DFT results

Calculations on the (11-20) surface of CdZn2S3 in R3m (3.9 Å film) with PBEsol yield an electron affinity of 3.50 eV.
With PBEsol, we obtain for Li4Si2SeS5 in Cm a mean electronic relative permittivity of 4.605 and a long-wavelength refractive index (mean over directions) of 2.146.
With r2SCAN, we obtain for a neutral Ti-on-Al antisite in BaAl2Ti2O8 in P-3 (26-atom cell, from the pure elements) a formation energy of 1.25 eV.
Calculations on a neutral Nb vacancy (site 3 of 5) in Nb14VPt in P4/mmm (32-atom cell, from the pure elements) with PBEsol yield a formation energy of 2.20 eV.
With r²SCAN+D3(BJ), we obtain for Li2IrI5Br in Cm a mean distance from Br to its 3 nearest neighbours of 2.601 Å and a mean distance from I to its 3 nearest neighbours of 2.829 Å.
Calculations on Na6TeSeH2 in Fm-3m with r²SCANh yield a volume of 19.5 Å³/atom.
With MACE-MPA-0 (machine-learned potential), we obtain for a neutral La-on-Pd antisite in LaPdZnGe2 in I-4m2 (25-site supercell, all Δμ = 0 relative to the elemental phases) a formation energy of 2.41 eV.
Calculations on a neutral Pb vacancy (site 1 of 7) in Pb7SSe2Te4 in P1 (28-atom cell) with PBEsol yield a mean outward shift of the defect site's first shell of neighbours of -0.034 Å and a largest shift of a host atom of 0.292 Å.
With HSE06, we obtain for Zn3STeSe in Cc a mean distance from Se to its 4 nearest neighbours of 2.480 Å and a mean distance from Te to its 4 nearest neighbours of 2.630 Å.
Calculations on a substitutional Ge impurity at the Si site (site 1 of 2) in Ba2NiSi3 in P-62m (1 out of 18) with r2SCAN yield a substitution energy of -0.10 eV.
Calculations on Ti4SiC2S in Amm2 with r2SCAN yield a density of states within about 0.4 eV of the Fermi level of 0.358 states/eV per atom.
With HLE17, we obtain for Tl2ZrCl4Br2 in C2/m a mean electron effective mass of 3.08 m_e.
Calculations on a substitutional S impurity at the O site (2-fold site) in Al5N3O3 in Pmm2 (1 out of 12) with PBEsol yield a substitution energy of 3.17 eV.
Calculations on Ca2C3 in Pnnm with PBEsol yield a static dielectric constant of 11.5.
With HSE06, we obtain for the (110) facet of BaYAgSe3 in Cmcm (t_film = 12.1 Å) a mean distance to the nearest neighbour of 2.737 Å, a distance between the film's outermost nuclei of 11.84 Å and a shortest distance between two atoms of 2.572 Å.
With revTPSS, we obtain for Zr substituting for Nb (8-fold site) in Nb4Mo3Cr in P4/mmm (1 in 16) a density of states within about 0.4 eV of the Fermi level of 0.859 states/eV per atom.